DFT results

| Formula | System | Functional | Mean bond length from Sn to the ligand's alcohol OH [Å] | Mean bond length ⟨Sn–OH⟩ [angstrom] | Mean Sn–O(H2O) bond length [angstrom] | Hydrogen-bond number NHB (donor: solute, acceptor: outer waters) | nHB accepted from outer-shell waters |
|---|---|---|---|---|---|---|---|
| aqueous-phase [Sn(C2H8NO)(OH)(H2O)2]2+ | seesaw, singlet, ligand bound by 1 alcohol OH, protonated at amine N and coordinated alcohol O; ligand, in any protonation state: ethanolamine | B3LYP-D4/C-PCM with 12 explicit outer waters | 2.557 | 2.100 | 2.348 | 8 | 1 |